1. AlAs6Ga4In (P3m1, trigonal): hybrid DFT (HSE06) (remark: doubtful: it includes the strain energy of another functional's geometry) energy of mixing from InGa5As6 and InAl5As6 in the P3m1 structure 0.013 meV/atom